{"compound": "glassy InGaZnO₄", "system": "In atom (bonded to 6 O; 3.22 Å from the defect) at interstitial H (charge -1; as a hydroxyl; nearest metals Ga at 2.4 Å, Ga at 2.4 Å, Zn at 2.6 Å, Zn at 3.1 Å and Zn at 3.1 Å)", "method": "LAK on r²SCAN geometries", "remark": "such values missed their lab check, which had only other elements; a learned potential made the glass; metals trap two of the electrons, and in HSE06 such forms are almost never as stable as charge +1; includes a lasting rearrangement of the glass; the sign means little, as η is near 1", "quadrupole coupling C_Q of ¹¹⁵In [MHz]": 160}
{"compound": "In-Ga-Zn oxide (amorphous, 10:1:1 metal atomic ratio)", "system": "In atom (bonded to 5 O; 3.14 Å from the defect) at an O vacancy holding one H (charge +1; as H on metal; the missing O was bonded to 2 In and 1 Ga; nearest metals Ga at 2.0 Å, In at 2.4 Å, In at 2.7 Å, In at 3.1 Å and In at 3.3 Å)", "method": "r2SCAN meta-GGA", "remark": "such values missed their lab check, which had only other elements; a learned potential made the glass", "quadrupole coupling C_Q of ¹¹⁵In [MHz]": -113, "field-gradient asymmetry η": 0.68}